Q: What does r2SCAN on HSE06 geometries give for Na replacing Ga in gallium(III) nitride (charge -1, spin 1/2, about Cs symmetry, nucleus: Ga with 4 N at 1.94 to 1.96 Å, 3.44 Å from the atom with the most spin, mean of 2 alike) (remark: the isotropic part lacks core polarization; in a test radical the isotropic part was over 25% off the all-electron value)?
A: The isotropic ⁶⁹Ga hyperfine coupling a is -6.19 MHz and the axial ⁶⁹Ga hyperfine coupling b (A∥ = a + 2b) is 0.41 MHz.